1. MgZnS2 (Pna21), temperature: 300: Boltzmann equation in r2SCAN+rVV10 isotropic average of the lattice thermal conductivity tensor at 300 K (Boltzmann transport, r2SCAN meta-GGA) 12.88 W/(m·K), minimum principal component of κph(300 K) from the BTE at the r²SCAN level 12.38 W/(m·K), κL anisotropy (max/min) at 300 K from the r²SCAN phonon BTE 1.10, average phonon linewidth-to-frequency ratio at 300 K from the Boltzmann transport equation with r2SCAN 1.10 %, wave-like tunneling fraction of the lattice thermal conductivity at 300 K from the Boltzmann transport equation with r2SCAN 1.50 %
2. Fe9Co7 (Pm-3m): r²SCAN shear modulus of elasticity 121 GPa, elastic modulus (E) 304 GPa